Simulation summary

GdPbNaCl$_{6}$ in P$\bar{1}$ / r²SCAN / density: 4.07 g/cm³ / energy above competing phases: 8 meV/atom / cohesive energy: 3.83 eV/atom
CrNi$_{3}$KO$_{8}$ in Cm / r²SCAN / density: 5.04 g/cm³ / energy above competing phases: 73 meV/atom / cohesive energy: 4.56 eV/atom / states at Fermi level: 0.30 per eV per atom